Calculated properties

SevenNet-0 (machine-learned potential) run on ZrTaCoNi3 in Cc finished: ΔH_f = -0.3 eV/atom
N12 run on Po3Sb2 in R-3m, rhombohedral (remark: doubtful: it includes the strain energy of another functional's geometry) finished: ΔH_f = 0.0 eV/atom
r2SCAN meta-GGA run on CoMgRhZr in P-42m, tetragonal finished: ΔH_f = -0.4 eV/atom
PET-OMat-S (machine-learned potential) run on AlGaMn4N2 in P-6m2, hexagonal finished: ΔH_f = -0.3 eV/atom
r2SCAN meta-GGA run on BaScO6I in P312 finished: ΔH_f = -2.2 eV/atom
PET-OMat-S (machine-learned potential) run on HgS2TeZn2 in I-4m2, tetragonal finished: ΔH_f = -0.4 eV/atom
r2SCAN meta-GGA run on Co5NbNiTa in P4/mmm, tetragonal finished: ΔH_f = -0.1 eV/atom
r2SCAN+rVV10 run on weberite-type La3O7Ta (remark: doubtful: it includes the strain energy of another functional's geometry) finished: ΔH_f = -3.8 eV/atom
PET-OMat-S (machine-learned potential) run on B3Fe2Os in R32, rhombohedral finished: ΔH_f = -0.2 eV/atom
PBE+U run on Co3FeO8Zn3 in C2/m, monoclinic finished: ΔH_f = -1.4 eV/atom
r2SCAN meta-GGA run on Cd3Se3TeZn in R3m, rhombohedral finished: ΔH_f = -0.7 eV/atom
DFT-LDA run on H4SeY2 in R-3m, rhombohedral (remark: doubtful: it includes the strain energy of another functional's geometry) finished: ΔH_f = -1.2 eV/atom
r2SCAN meta-GGA run on AsCuLi2S4 in Pc, monoclinic finished: ΔH_f = -0.8 eV/atom
DFT (PBEsol) run on CaGa4Mg in P6/mmm, hexagonal finished: ΔH_f = -0.3 eV/atom
MACE-MPA-0 (machine-learned potential) run on NbS7SeSn3 in R3m, rhombohedral finished: ΔH_f = -0.5 eV/atom
DFT (PBEsol) run on Zr2BP in Cmcm finished: ΔH_f = -1.0 eV/atom
SevenNet-l3i5 (machine-learned potential) run on As2Au2SSe in Pc, monoclinic (remark: doubtful: it includes the strain energy of another functional's geometry) finished: ΔH_f = 0.0 eV/atom
r2SCAN meta-GGA run on HfTe4V2 in C2/m, monoclinic (remark: not the ground state; doubtful: it includes the strain energy of another functional's geometry) finished: ΔH_f = -0.7 eV/atom
MACE-MPA-0 (machine-learned potential) run on SrNiCuZn in R3m finished: ΔH_f = -0.2 eV/atom
HSE06 hybrid DFT run on CS2 in P-3m1 (remark: doubtful: it includes the strain energy of another functional's geometry) finished: ΔH_f = 1.7 eV/atom
r2SCAN meta-GGA run on Ru2YZn3 in P6/mmm, hexagonal finished: ΔH_f = -0.2 eV/atom
DFT (PBEsol) run on Bi2P2ScTi3 in P3m1, trigonal, P3m1 configuration, 26% heteroatomic pairs (remark: doubtful: a label or description may not fit the structure that was computed) finished: ΔH_f = -0.9 eV/atom
rSCAN run on Al2AsBN2 in P3m1, trigonal (remark: doubtful: it includes the strain energy of another functional's geometry) finished: ΔH_f = -0.8 eV/atom
r2SCAN meta-GGA run on CdCl6MnNa2 in R3, rhombohedral (remark: doubtful: it includes the strain energy of another functional's geometry) finished: ΔH_f = -1.7 eV/atom
HSE06 hybrid DFT run on Ag2Si3 in P-3m1, trigonal (remark: doubtful: it includes the strain energy of another functional's geometry) finished: ΔH_f = 0.5 eV/atom
DFT (PBEsol) run on CuGa2PSe2 in I-4m2, tetragonal finished: ΔH_f = -0.4 eV/atom
WC run on GaGeSc in Cmcm, orthorhombic (remark: doubtful: it includes the strain energy of another functional's geometry) finished: ΔH_f = -0.6 eV/atom
r2SCAN meta-GGA run on LiRhSbSc in F-43m, cubic finished: ΔH_f = -0.9 eV/atom
DFT (PBEsol) run on Ca2O4Ta in I4/mmm, tetragonal finished: ΔH_f = -2.9 eV/atom
r2SCAN meta-GGA run on CdHg2Se5Zn2 in R3m, rhombohedral finished: ΔH_f = -0.5 eV/atom
HSE06 hybrid DFT run on HgCd6Se5Te2 in R3m finished: ΔH_f = -0.6 eV/atom
DFT (PBEsol) run on AuGa2LaPt4 in R-3m, rhombohedral finished: ΔH_f = -0.6 eV/atom